First-principles data

At the HSE06+SOC level, hole-type charge carriers in InGaSnF$_6$ (P3m1, trigonal) shows a (S²σ/τ)_max at T = 300 K of 15 ×10¹⁰ W/(m K² s), a (S²σ/τ)_max at T = 600 K of 24 ×10¹⁰ W/(m K² s) and a (S²σ/τ)_max at T = 900 K of 25 ×10¹⁰ W/(m K² s).
According to r2SCAN, SmIr$_2$Si$_2$ (I4/mmm, tetragonal) has a S$_{11}$ + S$_{12}$ at 0 K of 2.50 1/TPa, a 0 K compliance matrix element S$_{13}$ of -0.88 1/TPa and a 0 K compliance matrix element S$_{33}$ of 4.17 1/TPa.